DFT results

Crystal, Space group, System, Functional, Result, experimental value
MnBr2, C2/m, at 4.5 GPa, LDA, max. atomic spin moment m_s 4.271 μ_B, "MnBr2 (trigonal, P-3m1) at ambient pressure: ordered moment 5 μB (for Mn, 1.35 K)"
GeSiO4, P63, at 3 GPa, PBEsol, mean atomic volume 15.3 Å³/atom, -